First-principles data

| Crystal | Symmetry | System | Functional | Result |
|---|---|---|---|---|
| HfSSe | - | 2D form, uniaxial strain of -0.8% parallel to the shortest primitive vector | DFT-LDA | energy relative to the unstrained cell 0.797 meV/atom; uniaxial stress, positive in tension -0.642 N/m |
| rock-salt LaP | - | (001) biaxial strain, ε = -1.2% | GGA-PBE | energy relative to the unstrained cell 4.787 meV/atom; mean in-plane stress, positive in tension -2.360 GPa |
| ordered Ba0.5Sr0.5TiO3 | I4mm | uniaxial ε_[100] = +2%, ε⊥ = 0 | PET-OMAD-S+D3(BJ) (machine-learned potential) | energy relative to the unstrained cell 4.907 meV/atom; uniaxial stress, positive in tension 6.394 GPa |
| TiCr3Al2C2 | P3m1 | uniaxial ε_[11-20] = +3%, ε⊥ = 0 | MACE-MPA-0 (machine-learned potential) | energy relative to the unstrained cell 9.638 meV/atom; uniaxial stress, positive in tension 8.521 GPa |